First-principles data

According to r2SCAN, Ti2Al3Co3 [R-3m] (on the lattice of Ti2Al3Pt3) has a theoretical band gap of 0.00 eV. At the HSE06 level, Y3La3PSb5 [No. 1] shows a theoretical band gap of 0.00 eV. According to MVS, carbon dioxide [No. 136] (external pressure of 2 GPa) has a theoretical band gap of 7.81 eV. At the HSE06 level, Cu5Zn4In [P4/mmm] (-0.8% uniaxial strain along [110]) shows a theoretical band gap of 0.00 eV. According to HSE06, IrBaGeO6 [No. 149] (biaxially strained by +1% in the (0001) plane) (remark: doubtful) has a theoretical band gap of 1.05 eV. According to evGW0@r2SCAN, W2SSe2Te [No. 156] has a theoretical band gap of 1.19 eV. At the PBEsol+DMFT level, D022 Pd3Ta (biaxially strained by -0.5% in the (110) plane) shows a theoretical band gap of 0.00 eV. At the PBEsol level, Sc5AlGaN7 (scandium aluminum gallium nitride) [No. 160] (biaxially strained by -0.5% in the (0001) plane) (remark: doubtful: the gap is so narrow that the bands may be crossed or inverted) shows a theoretical band gap of 0.13 eV.